First-principles data

At the HSE06 level, Sb on Al's site in wurtzite AlN in P63mc (neutral) shows a distance from Sb to N (the 3 nearest N) of 2.06 Å, a stretching force constant between Sb and N (the 3 nearest N) of 12.7 eV/Å², a distance from Sb to N (the 4th nearest N) of 2.67 Å and a stretching force constant between Sb and N (the 4th nearest N) of 0.6 eV/Å².
At the harmonic transition-state theory on rev-vdW-DF2 level, the reaction Si(CH3)2(OC(CH3)(CHC(CH3)(O)))* → acac* + Si(CH3)2* on Mo(110) (acac: acetylacetonate) (remark: this method missed its lab check on barriers) shows a log10 of the forward rate constant in s⁻¹ (200 °C) of 12.1, a log10 of the forward rate constant in s⁻¹ (300 °C) of 12.2, a log10 of the forward rate constant in s⁻¹ (400 °C) of 12.4 and a log10 of the backward rate constant in s⁻¹ (300 °C, per site at unit coverages) of 8.8.
At the transition-state theory with Eckart tunneling on ωB97M-V//ωB97X-D3(BJ) level, the gas-phase oxidative addition Rh(CH2CHCH2)(CO)2 + H2O → RhH(CH2CHCH2)(OH)(CO)2 (remark: this method missed its lab check on rates; may be far slower at low pressure) shows a log10 of the rate constant in cm³ molecule⁻¹ s⁻¹ (100 °C, high-pressure limit) of -38.4, a log10 of the rate constant in cm³ molecule⁻¹ s⁻¹ (200 °C, high-pressure limit) of -33.2, a log10 of the rate constant in cm³ molecule⁻¹ s⁻¹ (300 °C, high-pressure limit) of -29.7 and a log10 of the rate constant in cm³ molecule⁻¹ s⁻¹ (400 °C, high-pressure limit) of -27.2.
At the PBE0-D3(BJ)//ωB97X-D3(BJ) level, the gas-phase ion-pair dissociation e⁻ + AsOI2 → AsI2⁺ + O⁻ + e⁻ (remark: not checked against measurements) shows a thermochemical threshold energy at 0 K of 10.07 eV.